adsorbed HCO on Ir(111) (cyclopentadienyl precoverage 1.9 nm⁻²), lateral cell area: 1.61 nm² | rev-vdW-DF2 (remark: the layer has a lower arrangement that the search missed) | shortest bond from adsorbate C to surface Ir: 1.94 Å | shortest bond from adsorbate O to surface Ir: 2.20 Å | C-H bond length within the adsorbate: 1.11 Å | C-O bond length within the adsorbate: 1.27 Å